| Formula | Space group | Method | Result |
|---|---|---|---|
| Ca8IrAu2 | Cm | r²SCAN | mean atoms-in-molecules (AIM) basin volume for Ca 21.0 Å^3; mean atoms-in-molecules (AIM) basin volume for Ir 59.4 Å^3; mean atoms-in-molecules (AIM) basin volume for Au 59.5 Å^3 |
| Y3Ag2Ga | P-3m1 | r²SCAN | mean atoms-in-molecules (AIM) basin volume for Y 17.2 Å^3; mean atoms-in-molecules (AIM) basin volume for Ag 29.7 Å^3; mean atoms-in-molecules (AIM) basin volume for Ga 30.5 Å^3 |
| Ti6Si2P | P-62m | r²SCAN | mean atoms-in-molecules (AIM) basin volume for Ti 11.7 Å^3; mean atoms-in-molecules (AIM) basin volume for Si 23.3 Å^3; mean atoms-in-molecules (AIM) basin volume for P 21.1 Å^3 |
| AlB2-type uranium diboride | - | r²SCAN | mean atoms-in-molecules (AIM) basin volume for U 16.9 Å^3; mean atoms-in-molecules (AIM) basin volume for B 8.3 Å^3 |
| TiNiP2 | P4/nmm | r²SCAN | mean atoms-in-molecules (AIM) basin volume for Ti 9.4 Å^3; mean atoms-in-molecules (AIM) basin volume for Ni 10.2 Å^3; mean atoms-in-molecules (AIM) basin volume for P 16.2 Å^3 |
| Rh2Pt6Cu | C2/m | r²SCAN | mean atoms-in-molecules (AIM) basin volume for Rh 13.6 Å^3; mean atoms-in-molecules (AIM) basin volume for Pt 15.7 Å^3; mean atoms-in-molecules (AIM) basin volume for Cu 10.2 Å^3 |
| sodium bromite | P21/c | r²SCAN | mean atoms-in-molecules (AIM) basin volume for Na 9.4 Å^3; mean atoms-in-molecules (AIM) basin volume for Br 22.8 Å^3; mean atoms-in-molecules (AIM) basin volume for O 17.6 Å^3 |
| Na3Y2NpS6 | C2/m | r²SCAN | mean atoms-in-molecules (AIM) basin volume for Na 9.4 Å^3; mean atoms-in-molecules (AIM) basin volume for Y 14.5 Å^3; mean atoms-in-molecules (AIM) basin volume for Np 20.7 Å^3; mean atoms-in-molecules (AIM) basin volume for S 33.4 Å^3 |